Relaxed structures from a DFT study of an adlayer of MoO2 on Mo(321)

They can include metastable forms and reference structures, such as a clean host or a free molecule. Learned potentials proposed many of the starting structures, and made any amorphous part.

A slab (Mo67O2), relaxed in rev-vdW-DF2 with the first 30 atoms held:
69
Lattice="9.9571 0 0 -1.9914 11.1768 0 0 0 27.5" pbc="T T F"
Mo 0 0 6
Mo 7.966 1.863 6
Mo 5.974 3.726 6
Mo 3.983 5.588 6
Mo 1.991 7.451 6
Mo 0 9.314 6
Mo 2.987 0.532 6.841
Mo 0.996 2.395 6.841
Mo 8.961 4.258 6.841
Mo 6.97 6.121 6.841
Mo 4.978 7.983 6.841
Mo 2.987 9.846 6.841
Mo 5.974 1.065 7.683
Mo 3.983 2.927 7.683
Mo 1.991 4.79 7.683
Mo 0 6.653 7.683
Mo 7.966 8.516 7.683
Mo 5.974 10.379 7.683
Mo 8.961 1.597 8.525
Mo 6.97 3.46 8.525
Mo 4.978 5.322 8.525
Mo 2.987 7.185 8.525
Mo 0.996 9.048 8.525
Mo -0.996 10.911 8.525
Mo 3.983 0.266 9.366
Mo 1.991 2.129 9.366
Mo 0 3.992 9.366
Mo 7.966 5.854 9.366
Mo 5.974 7.717 9.366
Mo 3.983 9.58 9.366
Mo 6.985 0.792 10.215
Mo 4.999 2.655 10.216
Mo 3.002 4.514 10.221
Mo 0.999 6.379 10.178
Mo -0.985 8.248 10.223
Mo 6.992 10.109 10.222
Mo 0.038 1.306 11.069
Mo 8.007 3.172 11.074
Mo 6.013 5.038 11.06
Mo 4.025 6.905 11.069
Mo 2.017 8.764 11.059
Mo 0.043 10.623 11.068
Mo 3.02 1.829 11.905
Mo 1.016 3.707 11.918
Mo -0.974 5.588 11.873
Mo 7.018 7.449 11.903
Mo 5.01 9.288 11.922
Mo 3.02 11.162 11.913
Mo 1.987 6.134 12.71
Mo 7.986 0.518 12.765
Mo 5.997 2.401 12.767
Mo 4.013 4.235 12.827
Mo -0.001 7.973 12.758
Mo 7.967 9.87 12.804
Mo 0.957 1.078 13.501
Mo 8.953 2.947 13.489
Mo 6.993 4.809 13.489
Mo 5.003 6.587 13.524
Mo 0.971 10.382 13.5
Mo 2.931 8.584 13.58
Mo 7.991 7.148 14.226
Mo 5.894 9.031 14.219
Mo 3.956 10.998 14.228
Mo 3.935 1.588 14.252
Mo 2.043 3.414 14.289
Mo -0.036 5.329 14.336
Mo 2.804 6.033 14.986
O 4.066 7.602 15.084
O 1.402 4.795 15.685

A slab (Mo67O2), relaxed in rev-vdW-DF2 with the first 30 atoms held:
69
Lattice="9.9571 0 0 -1.9914 11.1768 0 0 0 27.5" pbc="T T F"
Mo 0 0 6
Mo 7.966 1.863 6
Mo 5.974 3.726 6
Mo 3.983 5.588 6
Mo 1.991 7.451 6
Mo 0 9.314 6
Mo 2.987 0.532 6.841
Mo 0.996 2.395 6.841
Mo 8.961 4.258 6.841
Mo 6.97 6.121 6.841
Mo 4.978 7.983 6.841
Mo 2.987 9.846 6.841
Mo 5.974 1.065 7.683
Mo 3.983 2.927 7.683
Mo 1.991 4.79 7.683
Mo 0 6.653 7.683
Mo 7.966 8.516 7.683
Mo 5.974 10.379 7.683
Mo 8.961 1.597 8.525
Mo 6.97 3.46 8.525
Mo 4.978 5.322 8.525
Mo 2.987 7.185 8.525
Mo 0.996 9.048 8.525
Mo -0.996 10.911 8.525
Mo 3.983 0.266 9.366
Mo 1.991 2.129 9.366
Mo 0 3.992 9.366
Mo 7.966 5.854 9.366
Mo 5.974 7.717 9.366
Mo 3.983 9.58 9.366
Mo 6.99 0.801 10.209
Mo 4.993 2.66 10.202
Mo 3.002 4.53 10.207
Mo 1.008 6.384 10.22
Mo -0.974 8.243 10.226
Mo 6.983 10.101 10.191
Mo 8.002 3.16 11.05
Mo 0.036 1.293 11.075
Mo 6.005 5.032 11.065
Mo 4.015 6.916 11.084
Mo 2.035 8.757 11.083
Mo 0.048 10.615 11.072
Mo 3.026 1.879 11.884
Mo 1.017 3.681 11.899
Mo -0.969 5.56 11.914
Mo 6.995 7.441 11.917
Mo 5.005 9.318 11.876
Mo 3.042 11.157 11.896
Mo 7.973 0.502 12.766
Mo 5.996 2.398 12.754
Mo 3.997 4.246 12.751
Mo 2.024 6.033 12.755
Mo 0.059 7.898 12.838
Mo 7.982 9.822 12.762
Mo 0.97 1.065 13.55
Mo 8.921 2.94 13.483
Mo 6.909 4.774 13.49
Mo 4.928 6.718 13.484
Mo 1.056 10.564 13.512
Mo 2.924 8.497 13.579
Mo 3.97 1.644 14.238
Mo 1.952 3.381 14.226
Mo -0.068 5.24 14.245
Mo 4.019 10.886 14.223
Mo 7.885 7.075 14.292
Mo 5.893 9.056 14.37
O 1.053 8.802 14.567
Mo -0.941 9.282 14.946
O 7.307 8.61 15.726

A slab (Mo69O6), relaxed in rev-vdW-DF2 with the first 30 atoms held:
75
Lattice="9.9571 0 0 -1.9914 11.1768 0 0 0 27.5" pbc="T T F"
Mo 0 0 6
Mo 7.966 1.863 6
Mo 5.974 3.726 6
Mo 3.983 5.588 6
Mo 1.991 7.451 6
Mo 0 9.314 6
Mo 2.987 0.532 6.841
Mo 0.996 2.395 6.841
Mo 8.961 4.258 6.841
Mo 6.97 6.121 6.841
Mo 4.978 7.983 6.841
Mo 2.987 9.846 6.841
Mo 5.974 1.065 7.683
Mo 3.983 2.927 7.683
Mo 1.991 4.79 7.683
Mo 0 6.653 7.683
Mo 7.966 8.516 7.683
Mo 5.974 10.379 7.683
Mo 8.961 1.597 8.525
Mo 6.97 3.46 8.525
Mo 4.978 5.322 8.525
Mo 2.987 7.185 8.525
Mo 0.996 9.048 8.525
Mo -0.996 10.911 8.525
Mo 3.983 0.266 9.366
Mo 1.991 2.129 9.366
Mo 0 3.992 9.366
Mo 7.966 5.854 9.366
Mo 5.974 7.717 9.366
Mo 3.983 9.58 9.366
Mo 6.964 0.807 10.184
Mo 4.971 2.672 10.191
Mo 2.993 4.538 10.223
Mo 1.012 6.385 10.235
Mo -0.991 8.248 10.186
Mo 6.968 10.116 10.219
Mo 0.025 10.631 11.047
Mo 0.034 1.326 11.061
Mo 7.992 3.195 11.05
Mo 5.999 5.039 11.057
Mo 4.028 6.904 11.059
Mo 2.035 8.771 11.069
Mo 4.986 0.006 11.909
Mo 3.009 1.877 11.864
Mo 1.027 3.707 11.92
Mo -0.985 5.581 11.936
Mo 6.984 7.448 11.875
Mo 5.006 9.321 11.903
Mo 7.937 0.553 12.734
Mo 5.962 2.397 12.731
Mo 0.005 8.009 12.724
Mo 3.984 4.28 12.789
Mo 7.969 9.841 12.795
Mo 2.009 6.092 12.861
Mo 1.026 0.99 13.519
Mo 5.017 6.657 13.505
Mo 3.046 8.443 13.507
Mo 8.943 2.928 13.574
Mo 6.983 4.866 13.581
Mo 1.036 10.47 13.573
Mo 1.917 3.392 14.252
Mo -0.036 5.382 14.342
Mo 6.005 9.032 14.295
Mo 3.947 1.703 14.359
Mo 7.945 7.307 14.364
Mo 3.9 10.936 14.462
Mo 0.891 7.974 15.008
Mo 8.681 0.488 15.101
O 0.15 1.945 15.131
Mo 6.767 2.364 15.129
O 2.239 9.545 15.082
O 8.02 3.935 15.165
O -0.546 6.791 15.724
O 5.271 1.27 15.82
O 5.412 10.295 15.782

A slab (Mo69O6), relaxed in rev-vdW-DF2 with the first 30 atoms held:
75
Lattice="9.9571 0 0 -1.9914 11.1768 0 0 0 27.5" pbc="T T F"
Mo 0 0 6
Mo 7.966 1.863 6
Mo 5.974 3.726 6
Mo 3.983 5.588 6
Mo 1.991 7.451 6
Mo 0 9.314 6
Mo 2.987 0.532 6.841
Mo 0.996 2.395 6.841
Mo 8.961 4.258 6.841
Mo 6.97 6.121 6.841
Mo 4.978 7.983 6.841
Mo 2.987 9.846 6.841
Mo 5.974 1.065 7.683
Mo 3.983 2.927 7.683
Mo 1.991 4.79 7.683
Mo 0 6.653 7.683
Mo 7.966 8.516 7.683
Mo 5.974 10.379 7.683
Mo 8.961 1.597 8.525
Mo 6.97 3.46 8.525
Mo 4.978 5.322 8.525
Mo 2.987 7.185 8.525
Mo 0.996 9.048 8.525
Mo -0.996 10.911 8.525
Mo 3.983 0.266 9.366
Mo 1.991 2.129 9.366
Mo 0 3.992 9.366
Mo 7.966 5.854 9.366
Mo 5.974 7.717 9.366
Mo 3.983 9.58 9.366
Mo 6.972 0.799 10.185
Mo 4.981 2.659 10.226
Mo 2.99 4.525 10.185
Mo 0.998 6.385 10.226
Mo -0.993 8.25 10.185
Mo 6.972 10.111 10.226
Mo 7.995 3.187 11.042
Mo 4.012 6.912 11.042
Mo 0.03 10.637 11.042
Mo 0.041 1.333 11.067
Mo 6.015 5.059 11.067
Mo 2.032 8.784 11.067
Mo 3.014 1.866 11.913
Mo 1.022 3.723 11.903
Mo -0.969 5.591 11.913
Mo 6.997 7.449 11.903
Mo 5.005 9.317 11.914
Mo 3.014 11.174 11.903
Mo 7.95 0.569 12.713
Mo 3.967 4.295 12.713
Mo -0.016 8.021 12.713
Mo 5.979 2.395 12.817
Mo 1.995 6.121 12.817
Mo 7.97 9.845 12.817
Mo 1.044 0.986 13.533
Mo 7.018 4.711 13.533
Mo 3.035 8.436 13.533
Mo 8.96 2.974 13.575
Mo 4.977 6.699 13.574
Mo 0.994 10.425 13.574
Mo 4.042 1.654 14.301
Mo 0.058 5.38 14.301
Mo 6.033 9.106 14.301
Mo 1.836 3.442 14.417
Mo 7.81 7.168 14.416
Mo 3.827 10.894 14.416
Mo 8.724 0.511 15.012
Mo 4.741 4.237 15.012
Mo 0.758 7.963 15.012
O 0.168 2.025 15.104
O 6.142 5.751 15.103
O 2.159 9.477 15.103
O 3.369 2.998 15.724
O -0.613 6.724 15.724
O 5.36 10.45 15.724

A slab (Mo69O6), relaxed in rev-vdW-DF2 with the first 30 atoms held:
75
Lattice="9.9571 0 0 -1.9914 11.1768 0 0 0 27.5" pbc="T T F"
Mo 0 0 6
Mo 7.966 1.863 6
Mo 5.974 3.726 6
Mo 3.983 5.588 6
Mo 1.991 7.451 6
Mo 0 9.314 6
Mo 2.987 0.532 6.841
Mo 0.996 2.395 6.841
Mo 8.961 4.258 6.841
Mo 6.97 6.121 6.841
Mo 4.978 7.983 6.841
Mo 2.987 9.846 6.841
Mo 5.974 1.065 7.683
Mo 3.983 2.927 7.683
Mo 1.991 4.79 7.683
Mo 0 6.653 7.683
Mo 7.966 8.516 7.683
Mo 5.974 10.379 7.683
Mo 8.961 1.597 8.525
Mo 6.97 3.46 8.525
Mo 4.978 5.322 8.525
Mo 2.987 7.185 8.525
Mo 0.996 9.048 8.525
Mo -0.996 10.911 8.525
Mo 3.983 0.266 9.366
Mo 1.991 2.129 9.366
Mo 0 3.992 9.366
Mo 7.966 5.854 9.366
Mo 5.974 7.717 9.366
Mo 3.983 9.58 9.366
Mo 6.978 0.807 10.216
Mo 4.991 2.656 10.226
Mo 2.988 4.529 10.185
Mo 0.998 6.389 10.22
Mo -0.994 8.256 10.19
Mo 6.971 10.124 10.19
Mo 0.034 1.316 11.056
Mo 8.006 3.174 11.057
Mo 6.012 5.047 11.068
Mo 3.999 6.922 11.077
Mo 2.043 8.767 11.053
Mo 0.041 10.634 11.061
Mo 3.002 1.856 11.93
Mo 1.007 3.719 11.869
Mo -0.973 5.598 11.905
Mo 6.977 7.457 11.91
Mo 5.007 9.319 11.862
Mo 3.036 11.144 11.917
Mo 3.978 4.284 12.718
Mo -0.017 7.986 12.749
Mo 7.961 9.836 12.731
Mo 7.98 0.539 12.77
Mo 5.981 2.381 12.832
Mo 1.993 6.129 12.787
Mo 8.988 2.917 13.5
Mo 7.008 4.711 13.498
Mo 1.005 10.353 13.47
Mo 1.001 1.14 13.576
Mo 5.021 6.758 13.577
Mo 3.019 8.492 13.681
Mo 4.006 10.905 14.232
Mo 3.943 1.583 14.336
Mo 1.969 3.562 14.34
Mo 0.004 5.282 14.275
Mo 5.999 9.161 14.375
Mo 7.835 7.202 14.452
Mo 4.851 4.208 14.994
O 2.178 0.218 15.099
O 6.186 5.787 15.08
Mo -1.05 9.775 15.116
Mo 0.723 7.846 15.189
O 2.423 8.481 15.617
O 3.422 3.017 15.702
O -0.624 6.509 15.774
O 7.356 8.757 15.816

A slab (Mo69O6), relaxed in rev-vdW-DF2 with the first 30 atoms held:
75
Lattice="9.9571 0 0 -1.9914 11.1768 0 0 0 27.5" pbc="T T F"
Mo 0 0 6
Mo 7.966 1.863 6
Mo 5.974 3.726 6
Mo 3.983 5.588 6
Mo 1.991 7.451 6
Mo 0 9.314 6
Mo 2.987 0.532 6.841
Mo 0.996 2.395 6.841
Mo 8.961 4.258 6.841
Mo 6.97 6.121 6.841
Mo 4.978 7.983 6.841
Mo 2.987 9.846 6.841
Mo 5.974 1.065 7.683
Mo 3.983 2.927 7.683
Mo 1.991 4.79 7.683
Mo 0 6.653 7.683
Mo 7.966 8.516 7.683
Mo 5.974 10.379 7.683
Mo 8.961 1.597 8.525
Mo 6.97 3.46 8.525
Mo 4.978 5.322 8.525
Mo 2.987 7.185 8.525
Mo 0.996 9.048 8.525
Mo -0.996 10.911 8.525
Mo 3.983 0.266 9.366
Mo 1.991 2.129 9.366
Mo 0 3.992 9.366
Mo 7.966 5.854 9.366
Mo 5.974 7.717 9.366
Mo 3.983 9.58 9.366
Mo 6.964 0.8 10.191
Mo 4.973 2.664 10.19
Mo 2.993 4.532 10.218
Mo 0.999 6.389 10.185
Mo -0.99 8.257 10.221
Mo 6.981 10.115 10.219
Mo 0.041 1.321 11.058
Mo 7.991 3.199 11.054
Mo 5.99 5.045 11.051
Mo 4.023 6.916 11.075
Mo 2.023 8.772 11.062
Mo 0.045 10.63 11.059
Mo 4.98 -0.001 11.904
Mo 3.023 1.878 11.874
Mo 1.015 3.713 11.918
Mo -0.981 5.596 11.891
Mo 7.009 7.443 11.901
Mo 4.988 9.298 11.938
Mo 7.957 0.548 12.733
Mo 5.967 2.416 12.737
Mo 1.97 6.116 12.702
Mo 3.987 4.261 12.829
Mo 0.001 7.98 12.765
Mo 7.977 9.859 12.815
Mo 1.044 0.988 13.497
Mo 5 6.583 13.543
Mo 1.045 10.413 13.504
Mo 8.987 2.938 13.568
Mo 6.998 4.867 13.56
Mo 2.974 8.567 13.592
Mo 1.938 3.399 14.348
Mo 7.967 7.283 14.274
Mo 5.997 9.034 14.318
Mo 3.956 1.614 14.367
Mo -0.12 5.374 14.396
Mo 4.019 10.992 14.405
Mo 2.691 6.001 14.997
Mo 8.787 0.51 15.096
O 0.263 2.023 15.091
Mo 6.847 2.39 15.106
O 3.978 7.529 15.111
O 8.11 3.996 15.156
O 1.308 4.786 15.742
O 5.37 1.271 15.785
O 5.475 10.341 15.766

A slab (Mo70O8), relaxed in rev-vdW-DF2 with the first 30 atoms held:
78
Lattice="9.9571 0 0 -1.9914 11.1768 0 0 0 27.5" pbc="T T F"
Mo 0 0 6
Mo 7.966 1.863 6
Mo 5.974 3.726 6
Mo 3.983 5.588 6
Mo 1.991 7.451 6
Mo 0 9.314 6
Mo 2.987 0.532 6.841
Mo 0.996 2.395 6.841
Mo 8.961 4.258 6.841
Mo 6.97 6.121 6.841
Mo 4.978 7.983 6.841
Mo 2.987 9.846 6.841
Mo 5.974 1.065 7.683
Mo 3.983 2.927 7.683
Mo 1.991 4.79 7.683
Mo 0 6.653 7.683
Mo 7.966 8.516 7.683
Mo 5.974 10.379 7.683
Mo 8.961 1.597 8.525
Mo 6.97 3.46 8.525
Mo 4.978 5.322 8.525
Mo 2.987 7.185 8.525
Mo 0.996 9.048 8.525
Mo -0.996 10.911 8.525
Mo 3.983 0.266 9.366
Mo 1.991 2.129 9.366
Mo 0 3.992 9.366
Mo 7.966 5.854 9.366
Mo 5.974 7.717 9.366
Mo 3.983 9.58 9.366
Mo 6.962 0.804 10.193
Mo 4.972 2.668 10.188
Mo 2.987 4.537 10.22
Mo 0.988 6.393 10.193
Mo -1.002 8.256 10.188
Mo 6.97 10.125 10.22
Mo 6 5.037 11.048
Mo 0.026 10.626 11.048
Mo 0.039 1.325 11.062
Mo 7.992 3.197 11.055
Mo 4.022 6.914 11.062
Mo 2.018 8.786 11.055
Mo 4.984 0.003 11.914
Mo 3.015 1.873 11.867
Mo 1.008 3.715 11.926
Mo -0.99 5.591 11.914
Mo 6.998 7.462 11.867
Mo 4.991 9.304 11.926
Mo 7.952 0.534 12.735
Mo 5.973 2.409 12.746
Mo 1.978 6.123 12.735
Mo -0.001 7.997 12.746
Mo 3.989 4.259 12.802
Mo 7.972 9.847 12.802
Mo 1.054 0.982 13.514
Mo 5.036 6.571 13.514
Mo 8.985 2.915 13.569
Mo 7.038 4.884 13.574
Mo 3.011 8.503 13.569
Mo 1.064 10.472 13.574
Mo 1.967 3.417 14.346
Mo 5.95 9.006 14.346
Mo 3.957 1.733 14.383
Mo 7.939 7.321 14.383
Mo -0.047 5.408 14.489
Mo 3.937 10.997 14.489
Mo 8.731 0.454 15.087
O 0.178 1.95 15.109
Mo 6.803 2.418 15.12
Mo 2.757 6.043 15.087
O 4.161 7.538 15.109
Mo 0.828 8.006 15.12
O 8.133 3.986 15.15
O 2.159 9.574 15.15
O 5.321 1.313 15.827
O 1.436 4.73 15.805
O -0.653 6.901 15.827
O 5.419 10.318 15.805

A slab (Mo70O8), relaxed in rev-vdW-DF2 with the first 30 atoms held:
78
Lattice="9.9571 0 0 -1.9914 11.1768 0 0 0 27.5" pbc="T T F"
Mo 0 0 6
Mo 7.966 1.863 6
Mo 5.974 3.726 6
Mo 3.983 5.588 6
Mo 1.991 7.451 6
Mo 0 9.314 6
Mo 2.987 0.532 6.841
Mo 0.996 2.395 6.841
Mo 8.961 4.258 6.841
Mo 6.97 6.121 6.841
Mo 4.978 7.983 6.841
Mo 2.987 9.846 6.841
Mo 5.974 1.065 7.683
Mo 3.983 2.927 7.683
Mo 1.991 4.79 7.683
Mo 0 6.653 7.683
Mo 7.966 8.516 7.683
Mo 5.974 10.379 7.683
Mo 8.961 1.597 8.525
Mo 6.97 3.46 8.525
Mo 4.978 5.322 8.525
Mo 2.987 7.185 8.525
Mo 0.996 9.048 8.525
Mo -0.996 10.911 8.525
Mo 3.983 0.266 9.366
Mo 1.991 2.129 9.366
Mo 0 3.992 9.366
Mo 7.966 5.854 9.366
Mo 5.974 7.717 9.366
Mo 3.983 9.58 9.366
Mo 6.975 0.804 10.234
Mo 4.985 2.658 10.187
Mo 2.988 4.531 10.217
Mo 0.993 6.397 10.195
Mo -1.009 8.26 10.188
Mo 6.956 10.123 10.188
Mo 0.024 1.315 11.041
Mo 6.007 5.046 11.046
Mo 8.01 3.191 11.065
Mo 4.019 6.922 11.06
Mo 2.016 8.789 11.05
Mo 0.023 10.646 11.054
Mo 3.004 1.855 11.88
Mo 1.029 3.728 11.892
Mo -0.984 5.596 11.911
Mo 6.982 7.466 11.891
Mo 5.005 9.314 11.901
Mo 3 11.163 11.93
Mo 5.965 2.421 12.724
Mo 1.989 6.142 12.746
Mo -0.01 7.992 12.749
Mo 7.948 9.876 12.727
Mo 4.002 4.261 12.78
Mo 7.965 0.514 12.852
Mo 9.026 2.851 13.51
Mo 5.061 6.582 13.521
Mo 1.024 1.142 13.57
Mo 7.021 4.853 13.58
Mo 2.975 8.492 13.59
Mo 1.003 10.418 13.629
Mo 2.047 3.495 14.285
Mo 3.955 1.708 14.375
Mo 7.975 7.315 14.409
Mo 5.804 9.016 14.419
Mo 3.947 10.959 14.354
Mo -0.033 5.356 14.464
Mo 6.815 2.367 15.019
O 8.173 3.913 15.087
Mo 2.818 6.04 15.099
O 4.208 7.571 15.121
Mo 0.723 7.998 15.149
Mo -1.351 9.874 15.13
O 1.942 0.187 15.206
O 2.114 9.503 15.168
O 5.401 1.18 15.748
O 1.501 4.739 15.787
O -0.631 6.703 15.848
O 7.219 8.661 15.831

A slab (Mo71O10), relaxed in rev-vdW-DF2 with the first 30 atoms held:
81
Lattice="9.9571 0 0 -1.9914 11.1768 0 0 0 27.5" pbc="T T F"
Mo 0 0 6
Mo 7.966 1.863 6
Mo 5.974 3.726 6
Mo 3.983 5.588 6
Mo 1.991 7.451 6
Mo 0 9.314 6
Mo 2.987 0.532 6.841
Mo 0.996 2.395 6.841
Mo 8.961 4.258 6.841
Mo 6.97 6.121 6.841
Mo 4.978 7.983 6.841
Mo 2.987 9.846 6.841
Mo 5.974 1.065 7.683
Mo 3.983 2.927 7.683
Mo 1.991 4.79 7.683
Mo 0 6.653 7.683
Mo 7.966 8.516 7.683
Mo 5.974 10.379 7.683
Mo 8.961 1.597 8.525
Mo 6.97 3.46 8.525
Mo 4.978 5.322 8.525
Mo 2.987 7.185 8.525
Mo 0.996 9.048 8.525
Mo -0.996 10.911 8.525
Mo 3.983 0.266 9.366
Mo 1.991 2.129 9.366
Mo 0 3.992 9.366
Mo 7.966 5.854 9.366
Mo 5.974 7.717 9.366
Mo 3.983 9.58 9.366
Mo 6.954 0.807 10.184
Mo 4.984 2.67 10.227
Mo 2.991 4.526 10.197
Mo 0.986 6.394 10.189
Mo -1.01 8.268 10.191
Mo 6.952 10.126 10.186
Mo 8.002 3.179 11.045
Mo 4.017 6.917 11.043
Mo 2.003 8.779 11.047
Mo 0.005 10.649 11.047
Mo 0.016 1.335 11.052
Mo 6.031 5.053 11.056
Mo 2.996 1.84 11.921
Mo 1.008 3.716 11.908
Mo -0.954 5.603 11.881
Mo 6.999 7.46 11.906
Mo 4.983 9.314 11.907
Mo 2.995 11.166 11.884
Mo 7.923 0.537 12.718
Mo 4.006 4.268 12.742
Mo 2.014 6.128 12.741
Mo 5.994 2.383 12.821
Mo 0 8.012 12.759
Mo 7.928 9.859 12.752
Mo 7.086 4.727 13.505
Mo 0.972 1.093 13.633
Mo 9.018 3.021 13.584
Mo 5.056 6.647 13.562
Mo 3.03 8.526 13.577
Mo 0.947 10.387 13.609
Mo 4.005 1.644 14.325
Mo 2.083 3.572 14.426
Mo 0.069 5.427 14.408
Mo 3.768 10.946 14.432
Mo 7.904 7.227 14.474
Mo 5.862 9.147 14.503
Mo 8.542 0.544 15.117
Mo 4.892 4.219 15.106
O 6.286 5.751 15.099
O 4.233 7.696 15.127
O 1.978 0.144 15.2
O -0.123 2.015 15.212
Mo 2.842 6.151 15.152
Mo 0.734 8.01 15.199
O 2.136 9.535 15.162
Mo -1.373 9.848 15.181
O 3.558 2.927 15.799
O 1.488 4.879 15.834
O -0.583 6.709 15.863
O 7.255 8.541 15.897
O 5.149 10.563 15.877

A slab (Mo71O10), relaxed in rev-vdW-DF2 with the first 30 atoms held:
81
Lattice="9.9571 0 0 -1.9914 11.1768 0 0 0 27.5" pbc="T T F"
Mo 0 0 6
Mo 7.966 1.863 6
Mo 5.974 3.726 6
Mo 3.983 5.588 6
Mo 1.991 7.451 6
Mo 0 9.314 6
Mo 2.987 0.532 6.841
Mo 0.996 2.395 6.841
Mo 8.961 4.258 6.841
Mo 6.97 6.121 6.841
Mo 4.978 7.983 6.841
Mo 2.987 9.846 6.841
Mo 5.974 1.065 7.683
Mo 3.983 2.927 7.683
Mo 1.991 4.79 7.683
Mo 0 6.653 7.683
Mo 7.966 8.516 7.683
Mo 5.974 10.379 7.683
Mo 8.961 1.597 8.525
Mo 6.97 3.46 8.525
Mo 4.978 5.322 8.525
Mo 2.987 7.185 8.525
Mo 0.996 9.048 8.525
Mo -0.996 10.911 8.525
Mo 3.983 0.266 9.366
Mo 1.991 2.129 9.366
Mo 0 3.992 9.366
Mo 7.966 5.854 9.366
Mo 5.974 7.717 9.366
Mo 3.983 9.58 9.366
Mo 6.967 0.809 10.193
Mo 4.983 2.668 10.215
Mo 2.988 4.53 10.197
Mo 0.983 6.395 10.192
Mo -1.011 8.264 10.191
Mo 6.962 10.124 10.201
Mo 8.005 3.18 11.037
Mo 4.011 6.916 11.045
Mo 0.014 10.636 11.044
Mo 0.028 1.329 11.065
Mo 6.026 5.053 11.063
Mo 2 8.772 11.05
Mo 3.005 1.852 11.905
Mo 1.013 3.725 11.907
Mo -0.965 5.611 11.889
Mo 6.986 7.468 11.912
Mo 4.976 9.323 11.893
Mo 2.998 11.166 11.883
Mo 7.934 0.556 12.739
Mo 3.994 4.267 12.735
Mo -0.011 8.018 12.745
Mo 6.012 2.394 12.805
Mo 1.995 6.129 12.759
Mo 7.91 9.852 12.773
Mo 7.088 4.721 13.506
Mo 1.008 1.008 13.564
Mo 9.032 3.019 13.57
Mo 5.029 6.653 13.564
Mo 3.027 8.532 13.571
Mo 0.934 10.417 13.595
Mo 4.006 1.641 14.276
Mo 0.06 5.451 14.413
Mo 3.8 10.975 14.426
Mo 1.991 3.492 14.466
Mo 7.919 7.269 14.461
Mo 5.823 9.171 14.464
Mo 8.764 0.545 15.141
O 0.139 2.097 15.14
Mo 4.847 4.185 15.078
O 6.234 5.717 15.082
O 4.197 7.687 15.127
O 2.201 9.597 15.131
Mo 2.804 6.135 15.177
Mo 0.796 8.055 15.241
Mo -1.397 9.779 15.394
O 3.529 2.897 15.793
O -0.581 6.712 15.841
O 5.256 10.672 15.834
O 1.453 4.865 15.856
O 7.124 8.522 15.884
O -0.049 9.337 16.562

A slab (Mo71O10), relaxed in rev-vdW-DF2 with the first 30 atoms held:
81
Lattice="9.9571 0 0 -1.9914 11.1768 0 0 0 27.5" pbc="T T F"
Mo 0 0 6
Mo 7.966 1.863 6
Mo 5.974 3.726 6
Mo 3.983 5.588 6
Mo 1.991 7.451 6
Mo 0 9.314 6
Mo 2.987 0.532 6.841
Mo 0.996 2.395 6.841
Mo 8.961 4.258 6.841
Mo 6.97 6.121 6.841
Mo 4.978 7.983 6.841
Mo 2.987 9.846 6.841
Mo 5.974 1.065 7.683
Mo 3.983 2.927 7.683
Mo 1.991 4.79 7.683
Mo 0 6.653 7.683
Mo 7.966 8.516 7.683
Mo 5.974 10.379 7.683
Mo 8.961 1.597 8.525
Mo 6.97 3.46 8.525
Mo 4.978 5.322 8.525
Mo 2.987 7.185 8.525
Mo 0.996 9.048 8.525
Mo -0.996 10.911 8.525
Mo 3.983 0.266 9.366
Mo 1.991 2.129 9.366
Mo 0 3.992 9.366
Mo 7.966 5.854 9.366
Mo 5.974 7.717 9.366
Mo 3.983 9.58 9.366
Mo 6.959 0.813 10.193
Mo 4.969 2.668 10.184
Mo 2.984 4.534 10.22
Mo 0.993 6.391 10.199
Mo -1.005 8.258 10.193
Mo 6.961 10.124 10.202
Mo 7.989 3.199 11.043
Mo 6.002 5.039 11.039
Mo 0.024 1.322 11.063
Mo 4.026 6.917 11.056
Mo 2.012 8.779 11.053
Mo 0.02 10.633 11.055
Mo 4.975 -0.001 11.908
Mo 3.001 1.87 11.87
Mo 1.01 3.703 11.916
Mo -0.983 5.595 11.911
Mo 6.998 7.471 11.891
Mo 4.983 9.329 11.887
Mo 7.928 0.543 12.747
Mo 5.962 2.414 12.729
Mo 1.997 6.122 12.735
Mo 3.994 4.258 12.797
Mo 0.025 8.001 12.755
Mo 7.936 9.858 12.774
Mo 5.069 6.585 13.493
Mo 1.005 0.98 13.571
Mo 8.967 2.931 13.584
Mo 7.027 4.868 13.566
Mo 3.035 8.507 13.567
Mo 1.023 10.461 13.603
Mo 1.956 3.398 14.346
Mo 3.902 1.721 14.377
Mo 8.037 7.319 14.399
Mo 5.859 9.097 14.447
Mo 0.027 5.412 14.453
Mo 3.892 11.02 14.493
O 0.153 2.048 15.129
Mo 6.707 2.463 15.115
Mo 2.843 6.028 15.089
O 4.232 7.571 15.09
O 2.292 9.621 15.113
Mo 8.736 0.51 15.159
O 8.038 3.967 15.158
Mo 0.875 8.048 15.232
Mo -1.326 9.752 15.403
O 5.251 1.353 15.834
O 1.521 4.746 15.796
O -0.524 6.726 15.84
O 7.206 8.492 15.861
O 5.327 10.458 15.865
O 0.043 9.343 16.551
